crystal & system & theory & remark & energy of the doublet relative to the quartet [kJ/mol] \\
\hline
gaseous TiEt & - & ωB97M(2)//PBE0-D3(BJ) & a ground state's spin is unsure & 24.2 \\
gaseous Co(OSi(NH2)3)Cp & - & PBE0-D3(BJ)//ωB97X-D3(BJ) & a ground state's spin is unsure & 16.9 \\
gaseous Ir(CH3O)F5 & - & r2SCAN-D4//ωB97X-D3(BJ) & the doublet is spin-contaminated, so the true gap may be twice this; strong spin-orbit coupling is left out & 39.2 \\
gaseous RhI2 & - & r2SCAN-D4//PBE0-D3(BJ) & a ground state's spin is unsure & 20.5 \\
gaseous Ni(CH3C(O)CHC(CH2)O)(acac) & acac: acetylacetonate & PW6B95-D3(BJ)//ωB97X-D3(BJ) & a ground state's spin is unsure & -0.6 \\
gaseous Co(iPr-amd)2 & iPr-amd: N,N'-diisopropylacetamidinate & PBE0-D3(BJ) & - & 60.8 \\
gaseous Co(triaz)2 & triaz: 1,3-diisopropyltriazenido & r2SCAN-D4//PBE0-D3(BJ) & a ground state's spin is unsure & -10.8 \\
gaseous Co(NH2NH)Cl & - & r2SCAN-D4//ωB97X-D3(BJ) & - & 15.0 \\
gaseous IrF5I & - & PBE0-D3(BJ)//ωB97X-D3(BJ) & the doublet is spin-contaminated, so the true gap may be twice this; strong spin-orbit coupling is left out & 26.6 \\
gaseous Co(thd)2 & thd: 2,2,6,6-tetramethyl-3,5-heptanedionato & r2SCAN-D4//PBE0-D3(BJ) & - & 9.0 \\
gaseous ReI4 & - & ωB97M-V//PBE0-D3(BJ) & a ground state's spin is unsure & 17.9 \\
gaseous ReBr4 & - & PBE0-D3(BJ) & a ground state's spin is unsure & 22.5 \\
gaseous Co(acac)2 & acac: acetylacetonate & PBE0-D3(BJ) & - & 52.7 \\
gaseous RhCl2 & - & PBE0-D3(BJ)//ωB97X-D3(BJ) & the doublet is spin-contaminated, so the true gap may be twice this & 37.6 \\
gaseous Co(hfac)2 & hfac: hexafluoroacetylacetonato & r2SCAN-D4//PBE0-D3(BJ) & - & 17.7 \\
gaseous Co(OSi(OH)3)Cp & - & ωB97M-V//ωB97X-D3(BJ) & - & 31.3 \\
gaseous Co(Me-amd)2 & Me-amd: N,N'-dimethylacetamidinato & r2SCAN-D4//PBE0-D3(BJ) & a ground state's spin is unsure & -1.1 \\